Task: estimate the PBEsol result for a S-for-N substitution (next to 4 Ga) in monoclinic ordered Ga$_{1.5}$Al$_{0.5}$NP (Cm) (1/8 substitution).
Answer: ΔE$_{sub}$ -0.1 eV

Task: estimate the SevenNet-0 (machine-learned potential) result for an As-for-P substitution (next to 1 Al and 3 Ga) in trigonal GaAlNP (P3m1) ((0001) biaxial strain ε$_{∥}$ = -1% (ordered-cell indexing), 1 of 8 sublattice sites).
Answer: ΔE$_{sub}$ 0.4 eV

Q: What does PBEsol give for an O-for-N substitution in B1 ZrN (1/16 substitution)?
A: The ΔE$_{sub}$ is -1.4 eV.

Task: estimate the r2SCAN result for B substituting for C in TaWCN (Pmm2) (1 in 8) (remark: doubtful: it includes the strain energy of another functional's geometry).
Answer: ΔE$_{sub}$ 0.9 eV

Task: estimate the PBE+D3(BJ) result for a Sb-for-S substitution in hexagonal NbWS$_{2}$Se$_{2}$ (P-6m2) (1/8 substitution).
Answer: ΔE$_{sub}$ 2.4 eV

Task: estimate the LDA result for a Si-for-Al substitution in orthorhombic ordered Ga$_{0.5}$Al$_{0.5}$As (Pmn2$_{1}$) (1/8 substitution) (remark: doubtful: it includes the strain energy of another functional's geometry).
Answer: ΔE$_{sub}$ 1.8 eV

Task: estimate the rVV10 result for Cl substituting for Te (site 3 of 3) in BiTe (P-3m1) (1 in 18) (remark: doubtful).
Answer: ΔE$_{sub}$ -0.5 eV

Q: What does MACE-MPA-0 (machine-learned potential) give for Zn substituting for Ga in InGaAsSb (Pmm2) (1 in 8)?
A: The ΔE$_{sub}$ is 0.1 eV.

Q: What does r2SCAN give for a P-for-S substitution in rhombohedral ordered HgS$_{0.5}$Te$_{0.5}$ (R3m) (1/7 substitution)?
A: The ΔE$_{sub}$ is 0.8 eV.

Q: What does r2SCAN give for an Al-for-Ge substitution (site 4 of 5) in orthorhombic ordered Si$_{0.125}$Ge$_{0.875}$ (Amm2) (1/28 substitution)?
A: The ΔE$_{sub}$ is 0.2 eV.

Q: What does SevenNet-0 (machine-learned potential) give for a Cl-for-O substitution (next to 4 Be) in orthorhombic Be$_{3}$CuO$_{4}$ (Amm2) (1/16 substitution)?
A: The ΔE$_{sub}$ is 1.5 eV.

Q: What does optB88-vdW give for a Sb-for-S substitution (site 1 of 4) in orthorhombic ordered W$_{0.75}$Mo$_{0.25}$S$_{2}$ (Pmm2) (1/16 substitution) (remark: doubtful: it includes the strain energy of another functional's geometry)?
A: The ΔE$_{sub}$ is 3.2 eV.

Q: What does PBE give for an In-for-Ge substitution in cubic ordered Ge$_{0.125}$Sn$_{0.875}$ (P-43m) (1/4 substitution) (remark: doubtful)?
A: The ΔE$_{sub}$ is -0.1 eV.

Task: estimate the PBEsol result for an As-for-Ge substitution (site 3 of 3) in rhombohedral ordered Ge$_{0.375}$Si$_{0.625}$ (R3m) (1/12 substitution).
Answer: ΔE$_{sub}$ 0.4 eV

Q: What does PBE give for a vanadium-for-Ti substitution in rhombohedral ordered Hf$_{0.5}$Ti$_{0.5}$H$_{2}$ (R-3m) (1/4 substitution)?
A: The ΔE$_{sub}$ is 1.2 eV.

Task: estimate the PET-MAD-S 1.6 (machine-learned potential) result for a Bi-for-W substitution in hexagonal Ta$_{3}$WN$_{4}$ (P-6m2) (1/4 substitution).
Answer: ΔE$_{sub}$ 3.8 eV

Q: What does PBE give for I substituting for Te (site 2 of 3) in Cd2Zn4S3Te3 (Cm) (1 in 9)?
A: The ΔE$_{sub}$ is 0.6 eV.

Task: estimate the PET-OMat-S (machine-learned potential) result for an As-for-Se substitution in hexagonal SnSSe (P6$_{3}$mc) ((0001) biaxial strain ε$_{∥}$ = +0.75% (ordered-cell indexing), 1 of 8 sublattice sites) (remark: doubtful: it includes the strain energy of another functional's geometry).
Answer: ΔE$_{sub}$ 1.5 eV

Task: estimate the PBE result for a Sb-for-Ge substitution (site 1 of 5) in monoclinic ordered Sn$_{0.5}$Ge$_{0.5}$ (Cm) (1/15 substitution) (remark: doubtful: it includes the strain energy of another functional's geometry).
Answer: ΔE$_{sub}$ 0.2 eV

Task: estimate the PBEsol result for a S-for-Br substitution in monoclinic ordered ThNBr$_{0.5}$Cl$_{0.5}$ (P2$_{1}$/m) (1/4 substitution).
Answer: ΔE$_{sub}$ 1.9 eV

Q: What does PBEsol give for Ag substituting for Ca in CaMgF4 (P4/mmm) (1 in 4)?
A: The ΔE$_{sub}$ is 9.2 eV.

Task: estimate the PBE+D3(BJ) result for Zn substituting for Ga (next to 1 Ga and 3 Te) in Ga2TeSe (P63mc) (1 in 16) (remark: doubtful).
Answer: ΔE$_{sub}$ 0.6 eV

Task: estimate the LDA result for a C-for-N substitution (next to 6 Sc) in monoclinic ordered Sc$_{0.8}$In$_{0.2}$N (C2/m) (1/15 substitution) (remark: doubtful: it includes the strain energy of another functional's geometry).
Answer: ΔE$_{sub}$ 4.7 eV

Q: What does PET-MAD-S 1.6 (machine-learned potential) give for a substitutional In dopant in rhombohedral Sb (R-3m) (1/32 substitution)?
A: The ΔE$_{sub}$ is 0.0 eV.